| crystal | case | method | remark | result |
|---|---|---|---|---|
| monoclinic Hf0.5Zr0.5O2, space group P21/c, doped with scandium (18.8% of cation sites) and containing 4.69% compensating oxygen vacancies | stress-free, one quasi-random Hf13Zr13Sc6O61 cell | GGA-PBEsol | - | mean static permittivity (at fixed strain) 18.5; lowest principal static permittivity (at fixed strain) 16.3; middle principal static permittivity (at fixed strain) 19.0; highest principal static permittivity (at fixed strain) 20.2 |
| metal-ferroelectric-metal stack of (111)-oriented Pca2_1 HfO2 and Cu(111) electrodes at zero bias | 6 cation planes thick, fcc Cu strained to fit the film, abrupt single-domain model, polarization counted from cubic fluorite | RPBE on r2SCAN+rVV10 geometries | the same calculation in HSE06 missed its lab check; the electrode is strained by up to 6.2%; an electrode reconstructed | electron barrier (interface that the polarization points away from) 1.74 eV; electron barrier (interface that the polarization points toward) 1.59 eV; hole barrier (interface that the polarization points away from) 2.79 eV; hole barrier (interface that the polarization points toward) 2.94 eV |
| gas-phase elimination of an atomic chlorine anion from Al(CF3)Cl2⁻ to leave Al(CF3)Cl | - | ωB97M-V//ωB97X-D3(BJ) | not checked against measurements | dissociation energy at 0 K 2.98 eV |
| a free-standing (110) film of 8 cation layers cut from cubic (fluorite, Fm-3m) CeO2 | with 2 H2O taken up on each face per 42 Å² cell | LDA on r2SCAN+rVV10 geometries | the same calculation in r2SCAN+rVV10 missed its lab check | surface energy (mean of both faces, relative to the crystal and free H2O at 0 K) 0.36 J/m²; energy change from the bare film (per H2O taken up, negative if favorable) -1.272 eV |
| an isolated pair of neutral C and Ge atoms | lowest electronic state found, spin-unrestricted | scalar-relativistic r2SCAN | - | net number of unpaired spins (0.4 Å apart) 0.00; net number of unpaired spins (0.45 Å apart) 0.00; net number of unpaired spins (0.5 Å apart) 0.00; net number of unpaired spins (0.6 Å apart) 0.00; net number of unpaired spins (0.7 Å apart) 0.00; net number of unpaired spins (0.8 Å apart) 0.00 |
| molecular O2 interstitial defect in amorphous InGaO (In/Ga = 1/5) | at a site beside a void where it rests at charge 0 as a triplet O2 molecule, with O bonded to no metal, and O bonded to no metal, Fermi level at the conduction band minimum, against O2 gas | HSE | a learned potential made the glass; not checked against measurements, and a related check on crystals missed; without dispersion; one site in one model; includes a lasting rearrangement of the glass | formation energy (charge -2) -0.86 eV |
| the gas-phase reaction Ru(C2H5)Cp(CO)2 + Si(OH)4 → Ru(OSi(OH)3)(C2H5)(CO)2 + CpH | second reactant: a molecular model of a silanol, in a model with no Si-H; surface modeled: silica | r2SCAN-D4//ωB97X-D3(BJ) | not checked against measurements; the saddle lies below the separated products; another of the model's groups binds in the highest saddle, which may lie too low; part of the path wasn't followed, so the barrier may be higher | activation enthalpy at 298 K (from separated reactants, singlet path) 84.9 kJ/mol |
| wurtzite ZnO with Mg on 50% of the cation sites, with the dopants confined to every second basal plane | stress-free, Zn24Mg24O48 cell, single domain | HSE | not checked against measurements | piezoelectric constant e33 1.42 C/m²; piezoelectric constant e31 -0.57 C/m²; piezoelectric constant e15 -0.42 C/m²; piezoelectric constant e31,f of a clamped film -1.32 C/m² |